[optB88-vdW] monoclinic Co4Pt2Ni(1 0 0) in C2/m, #12, 12.7 Å film (remark: doubtful: it includes the strain energy of another functional's geometry): surface energy = 2.39 J/m²
[DFT (PBEsol)] MgZnO2, (110) film, about 8 Å thick ({100} on the underlying cubic axes), with Sn for the outermost Zn: ionization potential = 4.62 eV
[DFT (PBE)] tetragonal NbBi(1 1 0) in I4_1md, #109, 5.5 Å film: surface energy = 0.28 J/m²
[PBE+D4] trigonal ordered Cd0.5Zn0.5Te(11-20) in P3m1, #156, 6.6 Å film (remark: doubtful: it includes the strain energy of another functional's geometry): surface energy = 0.36 J/m²